compound, symmetry, method, remark, magnetization M [Bohr magnetons per atom]
MgCo4B4, P42/nmc, DFT-r2SCAN, -, 0.0
Ti6AlC4, Cmcm, DFT-r2SCAN, -, 0.0
cubic IrSi2, Fm-3m, DFT-r2SCAN, -, 0.0
rhombohedral MoMg3O6, R3, DFT-r2SCAN, -, 0.0
tetragonal MnW2B2, P4/mbm, DFT-r2SCAN, -, 0.0
tetragonal SnCdAg2Se4, I-4, r²SCAN+rVV10, -, 0.0
tetragonal Ga2CoFe, P4/mmm, OFR2, -, 0.1
huntite-type SmAl3B4O12, -, DFT-r2SCAN, 4f moments left out, 0.0
orthorhombic Ti4YN6, Cmcm, DFT-r2SCAN, -, 0.0
tetragonal Zr7YBa16O32, P4/mmm, DFT-r2SCAN, the magnetic order is undecided, 0.0
monoclinic Os2Y5O12, C2/m, DFT-r2SCAN, -, 0.0
Lu3Si4, Immm, DFT-r2SCAN, -, 0.0
CuNiCr2O8, C2/m, r²SCAN+U+rVV10, the magnetic order is undecided, 0.0
tetragonal Mn2YGeSi, I4mm, DFT-r2SCAN, -, 0.0
orthorhombic NiTaSi, Pnma, DFT-r2SCAN, -, 0.0
rhombohedral Ru3CoY2, R-3m, r²SCAN+rVV10, -, 0.1
orthorhombic CoFeHo, Imma, DFT-r2SCAN, 4f moments left out, 1.0
βII-VLi3O4, -, r²SCAN+rVV10, -, 0.0
rhombohedral GaTe, R-3m, rev-vdW-DF2, -, 0.0
Gd(OH)S, P21/m, DFT-r2SCAN, -, 0.0
trigonal Cd2CaP2, P-3m1, r²SCAN+rVV10, -, 0.0
hexagonal BaAlBO3F2, P-62c, DFT-r2SCAN, -, 0.0
trigonal Nd2O2S, P-3m1, DFT-HSE06, 4f moments left out, 0.0
monoclinic NbZrCrTe4, Cm, DFT-r2SCAN, -, 0.0